Simulation summary

| crystal | functional | remark | activation energy for adatom hopping on the upper terrace [eV] | diffusion barrier for hopping along the lower step edge [eV] | descent saddle-point energy for the hop mechanism, relative to the upper-edge adsorption site [eV] | ES barrier for descent by hopping, E_saddle(step) − E_saddle(terrace) [eV] | Ea for step descent by exchange (initial state at the upper step edge) [eV] | step-edge (Ehrlich–Schwoebel) barrier for interlayer exchange, descent saddle minus terrace saddle [eV] |
|---|---|---|---|---|---|---|---|---|
| a single Cu adatom at an A step (with a square microfacet), with W in every second site of its edge, of Cu(111) | PBEsol | the same calculation in r2SCAN+rVV10 missed its lab check on barriers; the added element's arrangement is assumed | 0.103 | 0.441 | 0.279 | -0.178 | 0.132 | -0.325 |